DFT results

Ti2C [Fd-3m], B substituting for C, 12.5% B; DFT (r2SCAN); cell parameter a 8.658 Å; doped-site bond distance d_avg, averaged over the 6 nearest neighbours 2.160 Å; atomic volume change ΔΩ/Ω0 1.044 %
WTe2 [Pmn21], As substituting for Te (site 3 of 4), 1 in 16; PBE+D3(BJ); cell parameter a 3.478 Å; unit-cell parameter b 6.279 Å; lattice constant c 13.31 Å; doped-site bond distance d_avg, averaged over the 3 nearest neighbours 2.561 Å; atomic volume change ΔΩ/Ω0 -2.370 %